{"compound": "Ta", "space_group": "Im-3m, #229", "system": "H_i-N_i defect pair, supercell size: 108 sites", "method": "r2SCAN meta-GGA", "d(H–N) in the lowest-energy structure found [Å]": 4.08}